DFT results

DFT (r2SCAN) predicts that a Zn atom (bonded to 3 O; 2.61 Å from the defect) at interstitial H (charge -1; as a hydroxyl; nearest metals In at 2.6 Å, Zn at 2.6 Å, In at 2.7 Å, Zn at 2.7 Å and In at 2.8 Å) in amorphous In-Ga-Zn oxide (In:Ga:Zn = 5:1:6) (remark: not checked against measurements; a learned potential made the glass; the structure isn't a minimum in HSE06; it may ionize in a larger cell; metals trap two of the electrons, and in HSE06 such forms are almost never as stable as charge +1; without the cell's charged background, about 0.2 eV higher per unit of positive charge; with the core hole its sign may differ) has an initial-state Zn 1s binding-energy shift (relative to its element's mean in the defect-free film) of 0.70 eV and an initial-state Zn 1s binding-energy shift (relative to the same atom without the defect) of 0.09 eV. DFT (r2SCAN) predicts that a Zn atom (bonded to 4 O; 3.85 Å from the defect) at an O vacancy (charge +2; the missing O was bonded to 1 In, 1 Ga and 1 Zn; nearest metals Ga at 2.1 Å, Zn at 2.1 Å, In at 2.5 Å, Ga at 3.0 Å and Zn at 3.4 Å) in amorphous InGaZnO4 (a-InGaZnO4) (remark: not checked against measurements; a learned potential made the glass; without the cell's charged background, about 0.2 eV higher per unit of positive charge; with the core hole its sign may differ) has an initial-state Zn 1s binding-energy shift (relative to its element's mean in the defect-free film) of -0.05 eV and an initial-state Zn 1s binding-energy shift (relative to the same atom without the defect) of 0.03 eV. DFT (r2SCAN) gives a Zn atom (bonded to 4 O; 2.49 Å from the defect) at interstitial H (charge -1; as a hydroxyl; nearest metals Zn at 2.5 Å, Zn at 2.5 Å, In at 2.6 Å, In at 2.9 Å and In at 3.0 Å) in amorphous In-Ga-Zn-O (In:Ga:Zn = 4:2:3) (remark: not checked against measurements; a learned potential made the glass; it may ionize in a larger cell; metals trap two of the electrons, and in HSE06 such forms are almost never as stable as charge +1; without the cell's charged background, about 0.2 eV higher per unit of positive charge; with the core hole its sign may differ) an initial-state Zn 1s binding-energy shift (relative to its element's mean in the defect-free film) of 0.10 eV and an initial-state Zn 1s binding-energy shift (relative to the same atom without the defect) of 0.49 eV. DFT (r2SCAN) gives a Zn atom (bonded to 5 O; to 4 O without the defect; 3.86 Å from the defect) at an O vacancy holding two H (charge +2; as one H on metal and a hydroxyl; the missing O was bonded to 1 In, 2 Ga and 1 Zn; nearest metals Ga at 1.7 Å, Ga at 2.2 Å, In at 2.4 Å, Zn at 2.5 Å and Zn at 3.6 Å) in amorphous In-Ga-Zn-O (In:Ga:Zn = 1:2:1) (remark: not checked against measurements; a learned potential made the glass; without the cell's charged background, about 0.2 eV higher per unit of positive charge; with the core hole its sign may differ) an initial-state Zn 1s binding-energy shift (relative to its element's mean in the defect-free film) of -0.30 eV and an initial-state Zn 1s binding-energy shift (relative to the same atom without the defect) of -0.22 eV. DFT (r2SCAN) gives a Zn atom (bonded to 5 O; 3.81 Å from the defect) at interstitial H (charge -1; as H on metal; nearest metals Ga at 1.6 Å, Zn at 2.0 Å, Zn at 2.8 Å, Zn at 2.9 Å and Zn at 3.1 Å) in amorphous GaZnO_x (Ga/Zn = 1/5) (remark: not checked against measurements; a learned potential made the glass; usually not the lowest form at this charge; includes a lasting rearrangement of the glass; without the cell's charged background, about 0.2 eV higher per unit of positive charge; with the core hole its sign may differ) an initial-state Zn 1s binding-energy shift (relative to its element's mean in the defect-free film) of -0.20 eV and an initial-state Zn 1s binding-energy shift (relative to the same atom without the defect) of 0.06 eV. DFT (r2SCAN) predicts that a Zn atom (bonded to 4 O; 3.43 Å from the defect) at interstitial H (charge -1; as H on metal; nearest metals In at 1.8 Å, In at 2.0 Å, In at 2.8 Å, In at 3.0 Å and In at 3.4 Å) in amorphous In-Ga-Zn-O (In:Ga:Zn = 3:1:2) (remark: not checked against measurements; a learned potential made the glass; usually not the lowest form at this charge; includes a lasting rearrangement of the glass; without the cell's charged background, about 0.2 eV higher per unit of positive charge; with the core hole its sign may differ) has an initial-state Zn 1s binding-energy shift (relative to its element's mean in the defect-free film) of 0.05 eV and an initial-state Zn 1s binding-energy shift (relative to the same atom without the defect) of -0.11 eV. DFT (r2SCAN) predicts that a Zn atom (neighbours O at 1.89, 1.90 and 2.33 Å; H at 1.66 Å; nearest metal Zn at 2.60 Å; 1.66 Å from the defect) at an O vacancy holding one H (charge -1; as H on metal; the missing O was bonded to 1 In and 3 Zn; nearest metals Zn at 1.9 Å, Zn at 2.0 Å, Zn at 2.1 Å, In at 2.1 Å and Zn at 3.0 Å) in amorphous In-Zn oxide (In:Zn = 1:3) (remark: not checked against measurements; a learned potential made the glass; it may ionize in a larger cell; metals trap two of the electrons, and in HSE06 such forms are almost never as stable as charge +1; without the cell's charged background, about 0.2 eV higher per unit of positive charge; with the core hole its sign may differ) has an initial-state Zn 1s binding-energy shift (relative to its element's mean in the defect-free film) of 1.16 eV and an initial-state Zn 1s binding-energy shift (relative to the same atom without the defect) of 0.29 eV. DFT (r2SCAN) predicts that a Zn atom (bonded to 4 O; 3.27 Å from the defect) at an O vacancy (charge 0; the missing O was bonded to 2 In and 1 Zn; nearest metals In at 1.4 Å, In at 2.1 Å, Zn at 2.2 Å, In at 3.2 Å and Zn at 3.3 Å) in amorphous In-Ga-Zn oxide (In:Ga:Zn = 5:1:3) (remark: not checked against measurements; a learned potential made the glass; with the core hole its sign may differ) has an initial-state Zn 1s binding-energy shift (relative to its element's mean in the defect-free film) of 0.25 eV and an initial-state Zn 1s binding-energy shift (relative to the same atom without the defect) of 0.06 eV. DFT (r2SCAN) gives a Zn atom (with a share of the trapped electrons; neighbours O at 1.98, 2.00 and 2.12 Å; nearest metal Zn at 2.74 Å; 4.29 Å from the defect) at interstitial H (charge -1; as a hydroxyl; nearest metals Zn at 2.4 Å, Zn at 2.4 Å, Zn at 2.5 Å, Ga at 2.8 Å and In at 3.0 Å) in amorphous In-Ga-Zn-O (In:Ga:Zn = 1:1:2) (remark: not checked against measurements; a learned potential made the glass; it may ionize in a larger cell; metals trap two of the electrons, and in HSE06 such forms are almost never as stable as charge +1; without the cell's charged background, about 0.2 eV higher per unit of positive charge; with the core hole its sign may differ) an initial-state Zn 1s binding-energy shift (relative to its element's mean in the defect-free film) of 0.74 eV and an initial-state Zn 1s binding-energy shift (relative to the same atom without the defect) of 0.58 eV. DFT (r2SCAN) predicts that a Zn atom (bonded to 4 O; 3.49 Å from the defect) at interstitial H (charge +1; as a hydroxyl; nearest metals Zn at 2.5 Å, Zn at 2.5 Å, In at 2.7 Å, Zn at 2.7 Å and In at 3.0 Å) in amorphous In-Ga-Zn-O (In:Ga:Zn = 2:1:3) (remark: not checked against measurements; a learned potential made the glass; without the cell's charged background, about 0.2 eV higher per unit of positive charge; with the core hole its sign may differ) has an initial-state Zn 1s binding-energy shift (relative to its element's mean in the defect-free film) of -0.28 eV and an initial-state Zn 1s binding-energy shift (relative to the same atom without the defect) of -0.10 eV. DFT (r2SCAN) predicts that a Zn atom (neighbours O at 1.94, 1.98, 2.05, 2.16 and 2.41 Å; nearest metal Zn at 2.81 Å) in amorphous InZnO_x (In/Zn = 1/5) (defect-free, melt-quenched sample 2) (remark: not checked against measurements; a learned potential made the glass) has an initial-state Zn 1s binding-energy shift (relative to its element's mean in the defect-free film) of 0.14 eV. DFT (r2SCAN) gives a Zn atom (bonded to 4 O; 3.34 Å from the defect) at interstitial H (charge -1; as H on metal; nearest metals Zn at 1.7 Å, In at 1.8 Å, Zn at 2.5 Å, In at 2.8 Å and Zn at 3.3 Å) in amorphous InZnO_x (In/Zn = 1/1) (remark: not checked against measurements; a learned potential made the glass; usually not the lowest form at this charge; without the cell's charged background, about 0.2 eV higher per unit of positive charge; with the core hole its sign may differ) an initial-state Zn 1s binding-energy shift (relative to its element's mean in the defect-free film) of -0.17 eV and an initial-state Zn 1s binding-energy shift (relative to the same atom without the defect) of -0.11 eV. DFT (r2SCAN) gives a Zn atom (bonded to 4 O; 3.09 Å from the defect) at an O vacancy holding two H (charge 0; as two H on metals; the missing O was bonded to 2 Ga and 2 Zn; nearest metals Ga at 1.9 Å, Zn at 2.3 Å, Zn at 2.7 Å, Zn at 3.0 Å and Ga at 3.0 Å) in amorphous GaZnO_x (Ga/Zn = 1/1) (remark: not checked against measurements; a learned potential made the glass; with the core hole its sign may differ) an initial-state Zn 1s binding-energy shift (relative to its element's mean in the defect-free film) of 0.10 eV and an initial-state Zn 1s binding-energy shift (relative to the same atom without the defect) of -0.01 eV. DFT (r2SCAN) predicts that a Zn atom (bonded to 4 O; 2.54 Å from the defect) at an O vacancy (charge +2; the missing O was bonded to 1 In and 3 Zn; nearest metals Zn at 1.9 Å, Zn at 2.1 Å, In at 2.2 Å, Zn at 2.5 Å and Zn at 3.6 Å) in amorphous In-Ga-Zn-O (In:Ga:Zn = 1:1:4) (remark: not checked against measurements; a learned potential made the glass; without the cell's charged background, about 0.2 eV higher per unit of positive charge; with the core hole its sign may differ) has an initial-state Zn 1s binding-energy shift (relative to its element's mean in the defect-free film) of 0.20 eV and an initial-state Zn 1s binding-energy shift (relative to the same atom without the defect) of 0.41 eV. DFT (r2SCAN) predicts that a Zn atom (bonded to 4 O; 3.48 Å from the defect) at an O vacancy (charge 0; the missing O was bonded to 3 In and 1 Ga; nearest metals Ga at 1.7 Å, In at 2.2 Å, In at 2.5 Å, In at 2.6 Å and Zn at 3.1 Å) in amorphous In-Ga-Zn-O (In:Ga:Zn = 1:3:2) (remark: not checked against measurements; a learned potential made the glass; with the core hole its sign may differ) has an initial-state Zn 1s binding-energy shift (relative to its element's mean in the defect-free film) of -0.16 eV and an initial-state Zn 1s binding-energy shift (relative to the same atom without the defect) of 0.12 eV. DFT (r2SCAN) gives a Zn atom (bonded to 4 O; 2.89 Å from the defect) at interstitial H (charge -1; as a hydroxyl; nearest metals Zn at 2.4 Å, Zn at 2.7 Å, In at 2.7 Å, In at 2.7 Å and In at 2.8 Å) in amorphous In-Ga-Zn oxide (In:Ga:Zn = 1:3:6) (remark: not checked against measurements; a learned potential made the glass; metals trap two of the electrons, and in HSE06 such forms are almost never as stable as charge +1; includes a lasting rearrangement of the glass; without the cell's charged background, about 0.2 eV higher per unit of positive charge; with the core hole its sign may differ) an initial-state Zn 1s binding-energy shift (relative to its element's mean in the defect-free film) of -0.28 eV and an initial-state Zn 1s binding-energy shift (relative to the same atom without the defect) of 0.02 eV. DFT (r2SCAN) predicts that a Zn atom (bonded to 4 O; 1.97 Å from the defect) at an O vacancy (charge 0; the missing O was bonded to 2 Ga and 1 Zn; nearest metals Ga at 1.4 Å, Ga at 1.7 Å, Zn at 2.0 Å, Zn at 3.0 Å and In at 3.2 Å) in amorphous In-Ga-Zn-O (In:Ga:Zn = 2:1:2) (remark: not checked against measurements; a learned potential made the glass; with the core hole its sign may differ) has an initial-state Zn 1s binding-energy shift (relative to its element's mean in the defect-free film) of 0.66 eV and an initial-state Zn 1s binding-energy shift (relative to the same atom without the defect) of 0.33 eV. DFT (r2SCAN) predicts that a Zn atom (bonded to 3 O; to 4 O without the defect; 2.48 Å from the defect) at an O vacancy holding one H (charge +1; as H on metal; the missing O was bonded to 2 In, 1 Ga and 1 Zn; nearest metals Ga at 1.8 Å, In at 2.1 Å, Zn at 2.5 Å, In at 2.5 Å and In at 3.6 Å) in amorphous In-Ga-Zn-O (In:Ga:Zn = 2:3:1) (remark: not checked against measurements; a learned potential made the glass; without the cell's charged background, about 0.2 eV higher per unit of positive charge; with the core hole its sign may differ) has an initial-state Zn 1s binding-energy shift (relative to its element's mean in the defect-free film) of 0.83 eV and an initial-state Zn 1s binding-energy shift (relative to the same atom without the defect) of 0.55 eV. DFT (r2SCAN) gives a Zn atom (bonded to 4 O; 2.43 Å from the defect) at interstitial H (charge +1; as a hydroxyl; nearest metals Zn at 2.4 Å, In at 2.5 Å, In at 2.6 Å, In at 2.7 Å and In at 2.7 Å) in amorphous In-Ga-Zn-O (In:Ga:Zn = 4:1:1) (remark: not checked against measurements; a learned potential made the glass; without the cell's charged background, about 0.2 eV higher per unit of positive charge; with the core hole its sign may differ) an initial-state Zn 1s binding-energy shift (relative to its element's mean in the defect-free film) of -0.02 eV and an initial-state Zn 1s binding-energy shift (relative to the same atom without the defect) of 0.04 eV.